{"formula": "β-Si₃N₄", "sg": "No. 176", "case": "Mg dopant on a Si site complexed with an interstitial H atom, spin magnetic moments of 1 and 0 μB in charge states 0 and -1, respectively, metastable in charge state -1", "xc": "HISS", "remark": "such values missed their lab check", "vertical emission energy if radiative (electron capture at charge 0) [eV]": 4.26, "vertical photoionization energy (electron release from charge -1) [eV]": 6.22, "vertical emission energy if radiative (hole capture at charge -1) [eV]": 0.40, "vertical photoionization energy (hole release from charge 0) [eV]": 2.37}
{"formula": "monoclinic HfO₂", "sg": "No. 14", "case": "W dopant on a Hf site complexed with an interstitial H atom, spin magnetic moments of 2 and 1 μB in charge states +1 and 0, respectively, metastable in charge state +1", "xc": "DD-r2SCAN", "remark": "such values missed their lab check", "vertical emission energy if radiative (electron capture at charge +1) [eV]": 0.19, "vertical photoionization energy (electron release from charge 0) [eV]": 5.73}